First-principles data

r2SCAN+rVV10 run on α-cristobalite SiO₂(101) slab terminated by 4.9 single Si–OH groups per nm² of surface, etch step (*NH)Si(CH3)3 + HCl(g) → *NH2 + SiCl(CH3)3(g) (HCl breaking the last Si-N back bond), supercell cross-section 1.63 nm² (remark: not checked against measurements; a proton is already shared or passed in the adsorbed state) finished: adsorption energy before reaction (negative if bound) = -0.94 eV